First-principles data

Task: estimate the HSE06 result for AgCu₂FrSe₂ [C2/m] ((010) plane strained biaxially by -1%).
Answer: computed E_g (direct) 2.719 eV

Q: What does HSE06 give for Cu₃HfS₂Se₂ [Cmm2] (remark: doubtful: it relaxed to a cell whose proportions differ from the given one's by over 8%)?
A: The computed band gap E_g is 0.0 eV.

Q: What does HSE06 give for Ag₂Au₄BaSrZn₄ [C2/m] (at a pressure of 3 GPa)?
A: The electronic DOS in a window of about ±0.4 eV centered on the Fermi energy is 0.300 states/eV per atom.

Task: estimate the evGW0@r2SCAN result for TeZn [P6₃mc].
Answer: computed band gap E_g 2.5 eV
Measurements on TeZn (F-43m) find a band gap of 2.26 eV (bulk).

Task: estimate the GGA-PBEsol result for Mg2Zn4Se4STe [P1].
Answer: formation energy from the elements -0.8 eV atom⁻¹

Task: estimate the r²SCAN result for WMo3N4 [Pmm2].
Answer: mean atomic volume 10 Å³/atom

Task: estimate the bond-order (force field) result for CdTe₅Zn₄ [P3m1] ((0001) plane strained biaxially by +2%).
Answer: total energy per atom referenced to zero strain 5.493 meV/atom and direction-averaged in-plane stress σ_ip (positive for tension) 1.489 GPa

Q: What does r²SCAN give for F₆SnZn [R3̄] ((0001) plane strained biaxially by +1.5%) (remark: without LO-TO splitting)?
A: The highest phonon wavenumber at q = 0 (without LO–TO splitting) is 619 cm-1.

Q: What does optB88-vdW give for CdSe₆Sn₅ [C2/m] (at the lattice parameters of Sn₅GeSe₆) (remark: doubtful: the gap is so narrow that the bands may be crossed or inverted)?
A: The computed band gap E_g is 0.1 eV.

Q: What does GGA-PBEsol give for H₆OsY [R3̄m]?
A: The computed band gap E_g is 0.0 eV.

Q: What does GGA-PBEsol give for Ag₃Cl₆In₂Li [C2]?
A: The directionally averaged hole effective mass (harmonic mean) is 1.082 m_e and the Γ-point frequency of the computational cell's topmost phonon branch is 294.6 cm-1.

Q: What does r²SCAN give for NaY2AgSe4 [P2/m] (-3% uniaxial strain along [010], other dimensions held)?
A: The total energy per atom referenced to zero strain is 7.747 meV/atom and the uniaxial tensile stress (negative in compression) is -3.437 GPa.